| Formula | Symmetry | Theory | Shear modulus [GPa] | Modulus of elasticity [GPa] |
|---|---|---|---|---|
| SrSbF7 | #2 | DFT-r2SCAN | 14 | 37 |
| BaIrO4 | #2 | DFT-r2SCAN | 23 | 63 |
| W17Re12 | #217 | DFT-r2SCAN | 91 | 251 |
| La6Rh5 | #162 | DFT (LDA) | 25 | 68 |
| Ti4Sb2Se3S8 | #2 | r²SCAN+rVV10 | 14 | 37 |
| Co5Ir2Pd8 | I4/m | DFT-r2SCAN | 84 | 221 |
| VSbI2 | P-3m1 | r²SCAN+rVV10 | 12 | 30 |
| Co7OsPt24 | #221 | DFT-r2SCAN | 96 | 255 |
| TaSiS | P4/nmm | DFT-r2SCAN | 39 | 96 |
| gamma-MoNi3 | - | DFT-r2SCAN | 98 | 260 |
| Ba7CaCu4Ir4O24 | #3 | r²SCAN+U | 54 | 141 |
| Zn2ScTe4 | #12 | r²SCAN+rVV10 | 19 | 49 |
| 2H-CuInO2 | P63/mmc | DFT-r2SCAN | 40 | 109 |
| BaMnO2 | #152 | r²SCAN+U | 32 | 85 |
| MoRe2B | Cmcm | DFT-PBEsol | 185 | 475 |
| NbPtAl | #216 | DFT-r2SCAN | 81 | 211 |